## rhombohedral InO4ScZn in R3m, (11-20)-oriented surface, slab thickness = 8.5 Å
PBEsol results
VBM depth below vacuum: 5.39 eV

## monoclinic Al3AsPSb in Cm, (010)-oriented surface, slab thickness = 6.1 Å
revPBE results
VBM depth below vacuum: 5.07 eV

## 2H-copper aluminum oxide in P63/mmc, (11-20)-oriented surface, slab thickness = 7.2 Å
PBEsol results
VBM depth below vacuum: 4.82 eV

## thortveitite-type indium disilicate, (110)-oriented surface, slab thickness = 10.4 Å
PBE+D3(BJ) results
VBM depth below vacuum: 7.40 eV

## trigonal C2GeSi2Sn in P3m1, (11-20)-oriented surface, slab thickness = 5.3 Å
PBE results
VBM depth below vacuum: 4.53 eV

## MgO, (110) film, about 12 Å thick, with Zn for the outermost Mg
TPSS results
VBM depth below vacuum: 5.67 eV

## rhombohedral Al2Ga3NP4 in R3m, (11-20)-oriented surface, slab thickness = 5.6 Å
PBEsol results
VBM depth below vacuum: 5.43 eV

## orthorhombic AsGeSe in Pnna, nanosheet, 2L
revPBE+D3(BJ) results
VBM depth below vacuum: 5.53 eV

## zinc-blende SiGe in F-43m, (110) surface, 7.9 Å film, hydrogen-capped
r²SCAN results
VBM depth below vacuum: 4.72 eV

## N3Sc2Y, thin (110)-oriented layer, ~9 Å slab cut parallel to {100} of the cubic parent structure, with Al occupying the outermost Y sites
PBE results
VBM depth below vacuum: 4.06 eV

## zinc-blende SiSn, (110)-oriented surface, 10.7-Å-thick slab passivated with hydrogen
HSE06@PBE results
VBM depth below vacuum: 4.85 eV

## trigonal GaInPSb in P3m1, (11-20)-oriented surface, slab thickness = 8.4 Å
HSE06 results
VBM depth below vacuum: 5.34 eV

## Sn3GeS4Se4 in P3m1, sheet, 1 layer
PBE+D3(BJ) results
remark: doubtful
VBM depth below vacuum: 6.19 eV

## silica (SiO2), thin (001)-oriented layer, thickness ~9 Å, S replacing the outermost O atoms
HSEsol results
VBM depth below vacuum: 7.93 eV

## monoclinic HfN4Sr2Zr in C2/m, (010)-oriented surface, slab thickness = 8.3 Å
PBEsol results
VBM depth below vacuum: 2.58 eV

## beta-silicon nitride, (0001)-oriented surface, slab thickness = 7.3 Å
PBE results
VBM depth below vacuum: 5.76 eV